Calculated properties

r2SCAN gives tetragonal Pd4YSr2Ge3 (P-4m2) a mean Sr Bader volume of 18.7 Å^3, a mean Y Bader volume of 16.3 Å^3, a mean Pd Bader volume of 23.5 Å^3 and a mean Ge Bader volume of 21.3 Å^3.

r2SCAN gives CoAl4 (Cmmm) a mean Co Bader volume of 29.7 Å^3 and a mean Al Bader volume of 11.2 Å^3.

r2SCAN+rVV10 gives monoclinic ThHg2Cs2S5 (P2/c) a mean Cs Bader volume of 37.6 Å^3, a mean Hg Bader volume of 25.3 Å^3, a mean Th Bader volume of 21.0 Å^3 and a mean S Bader volume of 31.7 Å^3.

r2SCAN predicts that tetragonal InTiHf2N (P4/mmm) has a mean Hf Bader volume of 16.0 Å^3, a mean Ti Bader volume of 12.5 Å^3, a mean In Bader volume of 26.8 Å^3 and a mean N Bader volume of 12.0 Å^3.

r2SCAN gives tetragonal AuNa2 (I4/mcm) a mean Na Bader volume of 12.7 Å^3 and a mean Au Bader volume of 48.8 Å^3.

r2SCAN gives orthorhombic In3Zr2Hf (Cmmm) a mean Hf Bader volume of 19.0 Å^3, a mean Zr Bader volume of 18.2 Å^3 and a mean In Bader volume of 25.0 Å^3.

r2SCAN+rVV10 predicts that monoclinic PuTl3Sb2Se6 (C2/m) has a mean Tl Bader volume of 30.5 Å^3, a mean Pu Bader volume of 21.9 Å^3, a mean Sb Bader volume of 22.4 Å^3 and a mean Se Bader volume of 31.3 Å^3.

r2SCAN+rVV10 gives RbNaLa2Br8 (P2/m) a mean Rb Bader volume of 28.1 Å^3, a mean Na Bader volume of 10.1 Å^3, a mean La Bader volume of 22.2 Å^3 and a mean Br Bader volume of 44.0 Å^3.

r2SCAN+U predicts that tetragonal VBa2O4 (I4/mmm) has a mean Ba Bader volume of 23.1 Å^3, a mean V Bader volume of 6.9 Å^3 and a mean O Bader volume of 13.3 Å^3.

r2SCAN gives monoclinic ordered Mg0.5Zn0.5Pd2 (C2/m) a mean Mg Bader volume of 5.2 Å^3, a mean Pd Bader volume of 18.0 Å^3 and a mean Zn Bader volume of 11.3 Å^3.

r2SCAN gives TaNb4Mn5 (P4/mmm) a mean Ta Bader volume of 14.7 Å^3, a mean Nb Bader volume of 14.2 Å^3 and a mean Mn Bader volume of 14.1 Å^3.

r2SCAN predicts that tetragonal CrWB2 (I41md) has a mean W Bader volume of 12.9 Å^3, a mean Cr Bader volume of 8.8 Å^3 and a mean B Bader volume of 8.0 Å^3.

r2SCAN gives cubic CuFeTi2 (Fm-3m) a mean Ti Bader volume of 10.6 Å^3, a mean Fe Bader volume of 18.0 Å^3 and a mean Cu Bader volume of 16.5 Å^3.

r2SCAN gives γ-tellurium(IV) oxide (P212121) a mean Te Bader volume of 17.7 Å^3 and a mean O Bader volume of 14.9 Å^3.

r2SCAN gives Au2AgGa (P21/c) a mean Au Bader volume of 20.0 Å^3, a mean Ag Bader volume of 15.9 Å^3 and a mean Ga Bader volume of 13.4 Å^3.

r2SCAN predicts that Y3Au2Ga7 (Cmmm) has a mean Y Bader volume of 16.2 Å^3, a mean Au Bader volume of 26.3 Å^3 and a mean Ga Bader volume of 19.5 Å^3.